We ran a hydrogen-like model (on r²SCAN's band mass) on a F_O center in ZnAl2O4 spinel (space group #227) (remark: a hydrogen-like estimate) and found that its dopant donor ionisation energy from the conduction-band edge calculated with HSE06 is 0.07 eV and its distance of the deepest charge transition level from the closer band edge, calculated with HSE06 is 0.07 eV. We ran the study of a defect in HSE06 (with r²SCAN's lattice and size correction) on a F_O center in triclinic Rb2W2O7 (space group #2) and found that its dopant donor ionisation energy from the conduction-band edge calculated with HSE06 is 2.03 eV, its HSE06 acceptor ionisation energy of the defect, measured from the top of the valence band is 4.70 eV and its distance of the deepest charge transition level from the closer band edge, calculated with HSE06 is 2.03 eV. When S on P's site in In2BP3O12 (space group P63/m) is calculated with the study of a defect in HSE06 (with r²SCAN's lattice and size correction), the dopant donor ionisation energy from the conduction-band edge calculated with HSE06 is 2.71 eV, the HSE06 acceptor ionisation energy of the defect, measured from the top of the valence band is 3.44 eV and the distance of the deepest charge transition level from the closer band edge, calculated with HSE06 is 2.71 eV. We ran the study of a defect in HSE06 (on r²SCAN's structures) on a Zr_Sc center in wolframite-type ScTaO4 and found that its dopant donor ionisation energy from the conduction-band edge calculated with HSE06 is 0.47 eV and its distance of the deepest charge transition level from the closer band edge, calculated with HSE06 is 0.47 eV. We ran the study of a defect in HSE06 (on r²SCAN's structures) on F on O's site in NaScSiO4 (space group Pnma) and found that its dopant donor ionisation energy from the conduction-band edge calculated with HSE06 is 1.38 eV, its HSE06 acceptor ionisation energy of the defect, measured from the top of the valence band is 4.99 eV and its distance of the deepest charge transition level from the closer band edge, calculated with HSE06 is 1.38 eV. When a Nb_Hf center in orthorhombic Hf3SnO8 (space group #47) is calculated with the study of a defect in HSE06 (on r²SCAN's structures), the dopant donor ionisation energy from the conduction-band edge calculated with HSE06 is 0.91 eV and the distance of the deepest charge transition level from the closer band edge, calculated with HSE06 is 0.91 eV. We ran the study of a defect in HSE06 (on r²SCAN's structures) on a F_O center in cubic Sr(NO3)2 (space group #205) and found that its dopant donor ionisation energy from the conduction-band edge calculated with HSE06 is 3.73 eV, its HSE06 acceptor ionisation energy of the defect, measured from the top of the valence band is 2.68 eV and its distance of the deepest charge transition level from the closer band edge, calculated with HSE06 is 2.68 eV.